- gaseous SiPhF3, name: trifluoro(phenyl)silane: G0W0@ωB97X-D3(BJ)//ωB97X-D3(BJ) (remark: not checked against measurements) binding energy of occupied level 16 counted down from the HOMO, degenerate levels counted once 20.3 eV, binding energy of occupied level 17 counted down from the HOMO, degenerate levels counted once 24.1 eV, binding energy of occupied level 18 counted down from the HOMO, degenerate levels counted once 26.9 eV, binding energy of occupied level 19 counted down from the HOMO, degenerate levels counted once 37.5 eV, binding energy of occupied level 20 counted down from the HOMO, degenerate levels counted once 38.3 eV